First-principles data

Formula & Case & Theory & Remark & Result \\
\hline
4H-carborundum & germanium–boron defect pair (Ge$_{Si}$–B$_{Si}$), 4H polytype, charge 0, spin 1/2, on the hexagonal site of Si and the hexagonal site of Si, about C1 symmetry, nucleus: Ge with 4 C at 1.96 to 1.98 Å, part of the defect, 3.66 Å from the atom with the most spin & DD-PBE0 on HSE06 geometries & the isotropic part lacks core polarization & isotropic hyperfine coupling A$_{iso}$ of the ⁷³Ge nucleus 0.87 MHz; b(⁷³Ge) (hyperfine tensor with A∥ = a + 2b) -0.07 MHz \\
reaction Ni(acac)2* → Ni(acac)* + acac* on Al/Ni-terminated NiAl(110) precovered with 21.9 Ni per nm² & 1.64 nm² cell, acac: acetylacetonate & harmonic transition-state theory on r2SCAN+rVV10//rev-vdW-DF2 & the same calculation in rev-vdW-DF2 missed its lab check on clean surfaces' barriers; may include the slab's own magnetism; the program warned about an electronic state; only an estimate, as no saddle converged; may be too fast, as any rise to the separated fragments isn't counted & lg(k$_{fwd}$/s⁻¹) at 200 °C 11.0; lg(k$_{fwd}$/s⁻¹) at 300 °C 11.6; lg(k$_{fwd}$/s⁻¹) at 400 °C 12.0 \\